{"formula": "(111)-oriented germanium in which every top surface atom carries one H atom", "case": "etch step (*Ge)SiI3 + HCl(g) → *GeH + SiI3Cl(g) (HCl breaking the last Si-Ge back bond), supercell cross-section 1.25 nm²", "xc": "r2SCAN+rVV10", "remark": "not checked against measurements", "energy change on adsorption of the intact reactant (negative if bound) [eV]": -0.23, "E_rxn (non-interacting products minus non-interacting reactants) [eV]": -0.21, "reaction energy from separated reactants to adsorbed products [eV]": -0.57, "desorption energy E_des of the volatile product [eV]": 0.36}
{"formula": "Si₀.₅Ge₀.₅(100)-(2×1) with its dimer atoms each bearing one Cl", "case": "etch step Cl(g) → Cl (on the site's own Si), with the surface's Ge-Si parted (the first reaction of Cl• near the Si-Si back bond of (*Ge)(*Si)SiCl2; once the site has reacted with 1 Cl2), 1.22 nm^2 surface supercell", "xc": "RPBE//r2SCAN+rVV10", "remark": "not checked against measurements; includes the strain of a crowded layer; one random arrangement of the alloy; without the halogen atom's spin-orbit coupling", "energy of adsorption before the reaction step (negative if bound) [eV]": -0.09, "energy of reaction, separated reactants to product [eV]": -1.63}